Calculated properties

Calculations on hexagonal Au3Cu2In3Pd(10-10) [P-62m] (6.6 Å film) with vdW-DF3-opt1 (remark: doubtful: it includes the strain energy of another functional's geometry) yield a surface energy of 1.15 J/m².